DFT results

- oxygen vacancy (V_O) close to the interface between amorphous ZrO2 and amorphous Al2O3, 3-coordinated site (all Zr) in amorphous ZrO2, 2.0 Å away from interface 1: TASK (remark: one site in one model; the glass itself may hold the carrier; the defect moves or rebonds away from this site; not converged with the cell's size; a lower structure may be missing; the same calculation in HSE06 missed its lab check) Fermi level above the amorphous ZrO2 VBM at which charge states +2 and 0 have equal formation energy 3.91 eV